Computed values

According to r2SCAN, monoclinic CaGe3S4 (Pm, #6) has a non-SOC r2SCAN band gap of 0.85 eV. At the r2SCAN level, monoclinic HgZr2Br4 (C2/m, #12) shows a non-SOC r2SCAN band gap of 0.60 eV. At the r2SCAN level, hexagonal Cs2CO3 (P6_3/mmc, #194) shows a non-SOC r2SCAN band gap of 3.80 eV. At the r2SCAN level, Sr2CaSe3 (P-3m1) shows a non-SOC r2SCAN band gap of 2.57 eV. According to r2SCAN, monoclinic Sb2OSeS (C2/m, #12) has a non-SOC r2SCAN band gap of 1.25 eV. At the r2SCAN level, monoclinic LaCeBeN3 (P2_1/m, #11) shows a non-SOC r2SCAN band gap of 1.00 eV. According to r2SCAN, triclinic C9H6N2OS2 (P-1, #2) has a non-SOC r2SCAN band gap of 1.93 eV. At the r2SCAN level, triclinic Ti2ON2 (P1, #1) shows a non-SOC r2SCAN band gap of 1.34 eV. At the r2SCAN level, FrSb(PO4)2 (P-3) shows a non-SOC r2SCAN band gap of 4.07 eV. At the r2SCAN level, La2BiAsO6 (Cmc21) shows a non-SOC r2SCAN band gap of 2.76 eV. According to r2SCAN, triclinic C19H24N4O3 (P1, #1) has a non-SOC r2SCAN band gap of 3.15 eV. At the r2SCAN level, wurtzite-derived Mg2SbN3 (Cmc2_1, #36) shows a non-SOC r2SCAN band gap of 1.98 eV. According to r2SCAN, monoclinic K2Co2PtO6 (C2/m, #12) has a non-SOC r2SCAN band gap of 1.87 eV. According to r2SCAN, trigonal TlAs2O6 (P-31m, #162) has a non-SOC r2SCAN band gap of 1.52 eV. According to r2SCAN, rhombohedral Cs2MgZnF6 (R-3m, #166) has a non-SOC r2SCAN band gap of 6.11 eV. According to r2SCAN, tetragonal YAgCdF6 (P4_2nm, #102) has a non-SOC r2SCAN band gap of 2.61 eV. According to r2SCAN, monoclinic GeO2 (C2/c, #15) has a non-SOC r2SCAN band gap of 4.33 eV. In the lab, GeO2 (amorphous) shows an optical gap of 5.6 eV (absorption edge, fused glass). According to r2SCAN, C13H10CdCl2N6 (P-1) has a non-SOC r2SCAN band gap of 2.88 eV. According to r2SCAN, monoclinic Cu2HfTeSe2 (C2/m, #12) has a non-SOC r2SCAN band gap of 0.42 eV. At the r2SCAN level, orthorhombic CH2ClI (Pna2_1, #33) shows a non-SOC r2SCAN band gap of 3.86 eV. At the r2SCAN level, orthorhombic RbTlF2 (Pmc2_1, #26) shows a non-SOC r2SCAN band gap of 3.33 eV. At the r2SCAN level, Ra2PtThO6 (Fm-3m) shows a non-SOC r2SCAN band gap of 2.61 eV. According to r2SCAN, monoclinic K2Sr3Br8 (C2/m, #12) has a non-SOC r2SCAN band gap of 5.22 eV. At the r2SCAN level, monoclinic Lu11Y5O24 (C2, #5) shows a non-SOC r2SCAN band gap of 4.34 eV.